| formula | symmetry | functional | result |
|---|---|---|---|
| Fe<sub>7</sub>Ga | I4/mmm, no. 139 | DFT (r2SCAN) | net magnetic moment 2.23 μB/atom |
| NaTlNiF6 | P-31c | r²SCAN+U | field gradient Vzz (Ni) 0.064 ×10²¹ V/m²; field gradient's asymmetry (Ni) 0.00; quadrupole coupling size (Ni) 0.250 MHz; highest NQR line (Ni) 0.125 MHz; field gradient Vzz (F) -8.70 ×10²¹ V/m²; field gradient's asymmetry (F) 0.82 |
| BiO<sub>8</sub>TaTi<sub>2</sub> | C2/m, no. 12 | DFT (r2SCAN) | elastic constant (C11) 123 GPa; elastic constant (C12) 57.4 GPa; elastic constant (C13) -2.3 GPa; elastic constant (C22) 336 GPa; elastic constant (C23) 158 GPa; elastic constant (C33) 284 GPa |
| Ga<sub>2</sub>Rh<sub>3</sub>Sc | Cmmm, no. 65 | DFT (r2SCAN) | elastic constant (C11) 268 GPa; elastic constant (C12) 131 GPa; elastic constant (C13) 161 GPa; elastic constant (C22) 289 GPa; elastic constant (C23) 158 GPa; elastic constant (C33) 238 GPa |